DFT results

[TASK] C6H8O4 (P1), at 3 GPa (remark: doubtful: the cell's symmetry or starting geometry may have kept it from a lower structure): electron effective mass = 2.65 m_e
[PBEsol+U] InFeGaF6 (C2), spins up-up-down-down: net magnetization = 0.00 μ_B/atom
[r²SCAN] Pb2NaYS4 (P2/m): formation energy from the elements = -1.36 eV/atom
[r²SCAN] Cu2GeS3 (Imm2), +1.5% biaxial strain in the (001) plane: unit cell dimension a = 3.802 Å, lattice parameter b = 11.27 Å, length of lattice vector c = 5.180 Å, ρ = 4.427 g/cm³, mean nearest-neighbour distance = 2.255 Å, minimum first-shell distance around Cu = 2.279 Å; vs measured: unstrained Cu2GeS3 (tetragonal): density = 4.46 g/cm³ (experimental, not X-ray)
[r²SCAN] Pb5Mg2S5Se2 (Cm), -3% uniaxial strain along [010], other dimensions held: electron effective mass = 0.26 m_e
[r²SCAN] ZnCa2Ge (Fm-3m) (remark: without LO-TO splitting): highest Γ-point phonon frequency = 196 cm^-1
[r²SCAN] HgAgAu5Pd2 (P-1), P-1 order with 0% unlike pairs: ρ = 16.07 g/cm³, mean nearest-neighbour distance = 2.840 Å, unit cell dimension a = 5.028 Å, lattice parameter b = 7.645 Å, length of lattice vector c = 8.749 Å
[HSE06] T1-phase sodium niobium oxide: computed band gap Eg = 3.08 eV; vs measured: NaNbO3 (orthorhombic perovskite, Pbcm): band gap = 3.45 eV